[r2SCAN] Si dangling bond bonded to two C atoms and one N atom near the interface between nitrided SiO2 and 4H-SiC(11-20), 0.6 Å into the 4H-SiC from interface 2, total charge +1, reaction: Si-H + H in a bond of the channel → bare Si + H2 (remark: one path at one site in one model; the bonds that change differ from those named; the same calculation in HSE06 missed its lab check): energy of the initial state relative to the neutral dangling bond alone, H2 in the gas and a hole at the valence edge of 4H-SiC = -1.03 eV, energy of the transition state relative to the neutral dangling bond alone, H2 in the gas and a hole at the valence edge of 4H-SiC = -0.10 eV, energy of the final state relative to the neutral dangling bond alone, H2 in the gas and a hole at the valence edge of 4H-SiC = -1.12 eV